At the LDA level, tetragonal OsGa3 in P42/mnm, #136 (under biaxial strain of +2.4% in the (001) plane) shows a calculated energy gap of 0.55 eV.